Calculated properties

A Se atom (bonded to 3 W at 2.51 to 2.52 Å; 1.6 Å into the monolayer WSe2 from the interface) in a stack of a-HfO2 on monolayer WSe2 was studied in PBEsol ΔSCF on HSE06+D3(BJ) geometries (remark: atoms' shifts narrowly missed their lab check; one small model of the interface), where its core-level Se 3d binding-energy shift (relative to the mean line inside the monolayer WSe2) equals 0.01 eV, its initial-state part of the Se 3d shift (relative to the mean line inside the monolayer WSe2) equals 0.01 eV and its final-state (screening) part of the Se 3d shift (relative to the mean line inside the monolayer WSe2) equals 0.00 eV.